Calculated properties

gas-phase reaction GeH3(tBu) → GeH2 + isobutane; PBE0-D3(BJ); magnitude of the imaginary frequency at the transition state 1005 cm^-1; Ge-H distance of the breaking bond at the TS 1.522 angstrom; Ge-C distance of the breaking bond at the TS 2.438 angstrom; C···H separation in the TS structure for the nascent bond 1.727 angstrom
IGZO (InGaZnO4) (space group P2/m), nearest-neighbor Li_Zn–Ga_Zn pair, cation-ordered supercell, global-minimum configuration found per charge state; HSEsol (remark: not checked against measurements); relaxation volume of the defect with charge 0 -4.3 Å³; rate of change of formation energy with (001) in-plane biaxial tensile strain at charge 0 34 meV/%; formation energy change per unit tensile strain under [100] uniaxial stress, defect charge 0 13 meV/%